DFT results

PBE0 run on tetragonal zircon BiVO4 (I41/amd) finished: calculated band gap = 4.58 eV
G0W0 from PBE run on β-Ga2O3 (C2/m), on the r2SCAN structure finished: calculated least direct gap = 4.55 eV [measured: smallest direct gap = 4.9 eV (β, ARPES)]